First-principles data

CsNbWO5F2 [Pmn21], (010) surface | r2SCAN+rVV10 | valence band maximum below the vacuum level 4.37 eV
rhombohedral Ag3BiCl6(0001) surface [R-3, rhombohedral] | r²SCAN | valence band maximum below the vacuum level 7.00 eV
LiCaAlN2 [P21/c], (102) surface | r²SCAN | valence band maximum below the vacuum level 3.50 eV
trigonal FGa2LuMgS6Sr(0001) surface [P312, trigonal] | r2SCAN+rVV10 | valence band maximum below the vacuum level 4.41 eV
orthorhombic Al3P2Sb(110) surface [Cmc21, orthorhombic] | r2SCAN+rVV10 | valence band maximum below the vacuum level 5.73 eV
monoclinic AlBeN4PZn(010) surface [P21/c, monoclinic] | r²SCAN | valence band maximum below the vacuum level 5.50 eV
orthorhombic samarium fluoride(010) surface | r²SCAN (remark: 4f levels left out) | valence band maximum below the vacuum level 9.31 eV
hexagonal AsLiSr(11-20) surface [P63/mmc, hexagonal] | r2SCAN+rVV10 | valence band maximum below the vacuum level 3.22 eV
monoclinic ClI2Y2(001) surface [C2/m, monoclinic] | r2SCAN+rVV10 | valence band maximum below the vacuum level 3.88 eV
rhombohedral BaO2Tl2(0001) surface [R-3m, rhombohedral] | r2SCAN+rVV10 | valence band maximum below the vacuum level 5.06 eV
tetragonal BeTe2Zn(110) surface [I-42d, tetragonal] | r²SCAN | valence band maximum below the vacuum level 5.48 eV
CsCl-type cesium iodide(110) surface [Pm-3m, cubic] | r2SCAN+rVV10 | valence band maximum below the vacuum level 5.19 eV [measured: CsI (Pm-3m): ionisation energy = 6.4 eV (photoemission threshold)]
monoclinic KO2Sb(010) surface [C2/c, monoclinic] | r2SCAN+rVV10 | valence band maximum below the vacuum level 4.06 eV
tetragonal As4HfO20Sc4Si(130) surface [I41/a, tetragonal] | r²SCAN | valence band maximum below the vacuum level 7.93 eV
monoclinic BiKO2(010) surface [C2/c, monoclinic] | r²SCAN | valence band maximum below the vacuum level 4.02 eV
cubic InO6Sc3(111) surface [Ia-3, cubic] | r²SCAN | valence band maximum below the vacuum level 6.46 eV
orthorhombic C2N4Ti(010) surface [Pbcn, orthorhombic] | r2SCAN+rVV10 | valence band maximum below the vacuum level 6.89 eV
HfSnO4 [P2/c], (11-1) surface | r²SCAN | valence band maximum below the vacuum level 7.20 eV
orthorhombic CaFKS(001) surface [Pnma, orthorhombic] | r²SCAN | valence band maximum below the vacuum level 5.09 eV
β′-MoO3 [P21/c], (001) surface | r²SCAN | valence band maximum below the vacuum level 8.03 eV [measured: MoO3 (Pnma): ionisation energy = 9.5 eV]
LiYGeSe4 [Pnma], (121) surface | r2SCAN+rVV10 | valence band maximum below the vacuum level 6.08 eV
Ga3BAs4 [I-42m], (102) surface | r²SCAN | valence band maximum below the vacuum level 5.14 eV
tetragonal Cu2LuO4(211) surface [I41/a, tetragonal] | r2SCAN+U+rVV10 | valence band maximum below the vacuum level 5.39 eV
orthorhombic Al2FO5Sb(100) surface [Pnma, orthorhombic] | r²SCAN | valence band maximum below the vacuum level 7.47 eV
trigonal ISbSeSnTe(0001) surface [P321, trigonal] | r2SCAN+rVV10 | valence band maximum below the vacuum level 5.39 eV
monoclinic lanthanum(III) tungstate(010) surface [C2/c, monoclinic] | r²SCAN | valence band maximum below the vacuum level 7.73 eV
α-LiNOSi(010) surface | r²SCAN | valence band maximum below the vacuum level 5.89 eV
triclinic Ga3In2Na5O10(132) surface [P-1, triclinic] | r2SCAN+rVV10 | valence band maximum below the vacuum level 5.23 eV
Li3MgTaO5 [P-1], (11-1) surface | PBEsol | valence band maximum below the vacuum level 5.73 eV
monoclinic BeCd2MgS4(010) surface [Pc, monoclinic] | r2SCAN+rVV10 | valence band maximum below the vacuum level 6.54 eV
TlPa3O8 [P-3m1], (0001) surface | r2SCAN+rVV10 | valence band maximum below the vacuum level 6.10 eV
Cs6PtGa4S10 [C2/m], (001) surface | r²SCAN | valence band maximum below the vacuum level 3.48 eV